DFT results

TaNb3S8 [P2/m] by DFT (PBEsol) → mean S-site bond distance (CN = 3) 2.436 angstrom
niobium platinum sulfide NbPtS₄ [P2/m, monoclinic] by r²SCAN+D3(BJ) → mean S-site bond distance (CN = 3) 2.443 angstrom